Calculated properties

- RhCo5Al6 (P4/mmm): PBEsol (remark: doubtful) mean density of states in a window of roughly ±0.4 eV centred on E_F 0.417 states/eV per atom